Computed values

ThCr2Si2-type SmCo2P2 | DFT-r2SCAN | Sm 5d PDOS per atom integrated over occupied states 2.4 | Co 3d PDOS per atom integrated over occupied states 8.0 | E_F-referenced center of mass of the occupied Co 3d partial DOS -2.24 eV | P 3p PDOS per atom integrated over occupied states 3.6 | E_F-referenced center of mass of the occupied P 3p partial DOS -4.97 eV
Ag3F (space group #11) | DFT-r2SCAN | solar absorptivity of the opaque material 41 % | visible light transmittance of a 10 nm film 58 % | spectral extent of optical hyperbolicity 0.00 eV | interband ε_2 averaged over 800–2500 nm 13
K3CdIn3Br8 (space group #166) | r2SCAN+rVV10 | formation energy from the elements -1.25 eV/atom
ZrPd5 (space group #65) | DFT-r2SCAN | reflection dip wavelength λ_dip 690 nm | dip reflectance 53 %
TiNb3N4 (space group #221) | DFT-r2SCAN | stiffness matrix element C11 665 GPa | stiffness matrix element C12 146 GPa | stiffness matrix element C44 99.2 GPa
Y6CoIn2 (space group Imm2) | DFT-r2SCAN | ρλ along the worst axis 110 ×10⁻¹⁶ Ω m² | transport spin polarisation 80 %
BaSr6Mg2 (space group #123) | DFT-r2SCAN | net spin moment 0.00 μB per atom
Ba2BiNpO6 (space group #12) | DFT-r2SCAN | magnitude of the Np spin magnetic moment with spin-orbit coupling 1.71 μB
C16H16BLiO20 (space group #82) | r2SCAN+rVV10 | abs(C_Q) for B 0.468 MHz | highest zero-field quadrupole resonance frequency of the B nuclei 0.234 MHz
C18H20N2O4S2 (space group P-1) | r2SCAN+rVV10 | m*_h (3° off [11−1]) 0.91 mₑ | m*_h (7° off [1−1−1]) 3.6 mₑ | m*_h (15° off [101]) 13 mₑ
Y7Au3 (space group #186) | DFT-r2SCAN | avg. Bader charge (Y) 1.17 e | avg. Bader charge (Au) -2.74 e
Cs2PdPt3O6 (space group #166) | DFT-r2SCAN | basal-plane hole effective mass 1.4 mₑ | m_h* (∥ c) 30 mₑ
CaMg3Cu2 (space group P6/mmm) | DFT-r2SCAN | interband ε_2 at 0.5 eV 127 | interband ε_2 at 0.75 eV 59 | interband ε_2 at 1 eV 24 | interband ε_2 at 1.25 eV 17 | interband ε_2 at 1.5 eV 14 | interband ε_2 at 2 eV 7.6
La5Zn2In5 (space group #12) | DFT-r2SCAN | formation energy from the elements -0.57 eV/atom
Ca3AgAl8 (space group R3m) | DFT-r2SCAN | average volume per atom 20.5 Å³ per atom
MgIr2Ga2 (space group #127) | DFT-r2SCAN | ε_1 at 633 nm -0.14 | absorptive part ε_2 of the complex permittivity for 633 nm light 18